According to r2SCAN, a Zn atom (with a share of the trapped electrons; neighbours O at 1.97, 2.04 and 2.05 Å; nearest metal Ga at 2.50 Å; 4.31 Å from the defect) at interstitial H (charge -1; as a hydroxyl; nearest metals Ga at 2.2 Å, Zn at 2.3 Å, Ga at 2.7 Å, Ga at 2.7 Å and In at 3.0 Å) in InGaZnO4 with an amorphous structure (remark: not checked against measurements; a learned potential made the glass; metals trap two of the electrons, and in HSE06 such forms are almost never as stable as charge +1; without the cell's charged background, about 0.2 eV higher per unit of positive charge; with the core hole its sign may differ) has an initial-state Zn 1s core-level shift (CLS) from the mean Zn binding energy in the defect-free film of 0.94 eV and a defect-induced initial-state shift in the Zn 1s binding energy of the same atom of 0.74 eV.
According to r2SCAN+rVV10, bismuth-doped HfO2 in the polar Pca2_1 phase, Bi on 12.5% of cation sites with compensating V_O on 3.12% of O sites (stress-free, one quasi-random Hf28Bi4O62 cell, uniform polarization reversal with oxygen crossing the cation planes, through Pbcm) (remark: this method missed its lab check; real films switch at far lower fields) has an intrinsic coercive field from max. dE/dP along the path, forward switching of 17.7 MV/cm and an intrinsic coercive field from max. dE/dP along the path, backward switching of 15.5 MV/cm.
According to ωB97M-V/SMD//B3LYP-D4, Ga-P bond breaking by OH⁻(aq) in GaP modeled as a Ga(OH)2(H2O)-PH2 cluster (3 further explicit waters, etchant at 1 mol/L, hydrolysis) (remark: this method missed its lab check; in ωB97M-V/SMD it lies below a neighboring minimum, so is no barrier from that side; includes the metal's uptake of water; the metal may hold too few waters) has a free energy of the hydrogen-transfer transition state TS2 with respect to the isolated reactants at 25 °C of 17.7 kJ/mol.
At the r2SCAN+rVV10 level, the band of the antisymmetric Si-N stretch of NH bonded to two Si (mixed with the rock of NH2 bonded to Si; one mode per cell) at the reacting site after the step N-H* + Hf(NEtMe)4 → N-Hf(NEtMe)3* + HNEtMe on β-Si3N4(0001) (NH2: 6.0 nm⁻², NH: 6.0 nm⁻²) (1.5 nm² cell) (remark: the product may have lower forms) shows an average bond length for the stretching mode of 1.708 angstrom, an axial component of the bond's Cartesian interatomic force constant of 20.7 eV/Å² and a fraction of the band's vibrational character from the assigned motion of 33 %.
According to r2SCAN, Si3Ge (P-4m2) with a substitutional Sb concentration of 7.5×10²⁰/cm³ (6.25% of Ge lattice sites) (ordered alloy, periodic array of neutral dopants, at the undoped r2SCAN lattice, no spin-orbit coupling) (remark: not checked against measurements; the sampled k-points may miss some valleys) has an EF − E_CBM of 0.454 eV.
According to r2SCAN, C on Al's site next to Zn on Al's site in α-Al2O3 in R-3c (charge +2, C1 symmetry, local vibrational mode: the 3rd highest of 3, mostly of atoms other than the defect's C) (remark: its lab check passed, but had no case like this) has a harmonic vibrational frequency of 1051 cm⁻¹.
According to r2SCAN+rVV10, the band of the O-H stretch of hydrogen-bonded OH bonded to Si (the lower in wavenumber of 2 such; one mode per cell) at the reacting site after the step O-SiHCl2* + H2O → O-SiHCl(OH)* + HCl (earlier: SiHCl3 binds at O-H and loses Cl as HCl) on a-SiO2 terminated by OH at an areal density of 4.1 nm⁻² (1.5 nm² cell) (remark: such values missed their lab check in r2SCAN+rVV10; one small patch, and a learned potential made the glass; the product may have lower forms; rough for a hydrogen-bonded group) has an anharmonic vibrational frequency in the Morse approximation of 2937 cm⁻¹.
According to transition-state theory with Eckart tunneling on r2SCAN-D4//ωB97X-D3(BJ), the gas-phase abstraction Co(tmeda)Cl2 + H → Co(CH3N(CH2)CH2CH2N(CH3)CH3)Cl2 + H2 (tmeda: tetramethylethylenediamine) (remark: not checked against measurements; spin-contaminated) has a decadic logarithm of the reaction rate constant in cm³ per molecule per second at 100 °C in the high-pressure limit of -11.0, a decadic logarithm of the reaction rate constant in cm³ per molecule per second at 200 °C in the high-pressure limit of -11.2, a decadic logarithm of the reaction rate constant in cm³ per molecule per second at 300 °C in the high-pressure limit of -11.2 and a decadic logarithm of the reaction rate constant in cm³ per molecule per second at 400 °C in the high-pressure limit of -11.3.
According to r2SCAN+rVV10 with HSE06 band edges, C on S's site in wurtzite CdS in P63mc (in the growth that favours it most, with chemical potentials relative to the elements of 0 eV for C and -1.57 eV for S) (remark: not checked against measurements) has an E_f(q = +3, EF = E_VBM) of 3.34 eV, an E_f(q = +2, EF = E_VBM) of 3.73 eV, an E_f(q = +1, EF = E_VBM) of 4.50 eV, an E_f(q = 0, EF = E_VBM) of 4.98 eV, an E_f(q = -1, EF = E_VBM) of 6.13 eV and an E_f(q = -2, EF = E_VBM) of 8.18 eV.
At the LDA level, Hf0.5Zr0.5O2 (polar orthorhombic, No. 29) doped with Y on 6.25% of cation sites and F on 3.12% of anion sites (stress-free, one quasi-random Hf15Zr15Y2O62F2 cell) shows a ⟨ε^S⟩, static relative permittivity of 22.2, a long-axis (a) static dielectric constant, strain-clamped of 19.6, a low-frequency dielectric constant along [010], clamped cell of 24.1 and an εcc(0) at fixed strain, c being the polar axis of 23.0.
According to optB88-vdW//rev-vdW-DF2, Ta(HN(CH3)2)(N(CH3)2)2(NH2) adsorbed on N-terminated ε-TaN(10-11) (remark: the same calculation in rev-vdW-DF2 missed its lab check) has a reaction energy to form it from solid tantalum and gaseous CH4, NH3 and H2 of 0.30 eV.
According to r2SCAN, a Ga atom (bonded to 4 O; 3.73 Å from the defect) at an O vacancy holding two H (charge 0; as two H on metals; the missing O was bonded to 1 Ga and 3 Zn; nearest metals Zn at 2.0 Å, Zn at 2.1 Å, Ga at 2.6 Å, Zn at 2.8 Å and Zn at 3.3 Å) in a-InGaZnO (In:Ga:Zn = 1:3:6) (remark: not checked against measurements; a learned potential made the glass; with the core hole its sign may differ) has an initial-state Ga 1s core-level shift (CLS) from the mean Ga binding energy in the defect-free film of 0.50 eV and a defect-induced initial-state shift in the Ga 1s binding energy of the same atom of -0.09 eV.